Simulation summary

| compound | space group | functional | remark | result |
|---|---|---|---|---|
| CsRb3F4 | Pm-3m | DFT (PBEsol) | doubtful | directional harmonic mean hole mass ⟨1/m_h*⟩⁻¹ 1.558 mₑ |
| GaBP2 | P-4m2 | r2SCAN+D3(BJ) | - | directional harmonic mean hole mass ⟨1/m_h*⟩⁻¹ 0.244 mₑ |
| chalcopyrite LiGaTe2 | I-42d | DFT (PBEsol) | - | directional harmonic mean hole mass ⟨1/m_h*⟩⁻¹ 0.332 mₑ; G_VRH 12.40 GPa; Young's modulus (Voigt–Reuss–Hill average) 32.64 GPa; elastic tensor component C11 40.74 GPa; elastic tensor component C12 20.12 GPa; elastic tensor component C13 25.91 GPa |
| ScAlN2 | R3m | DFT (PBE) | doubtful | directional harmonic mean hole mass ⟨1/m_h*⟩⁻¹ 2.326 mₑ |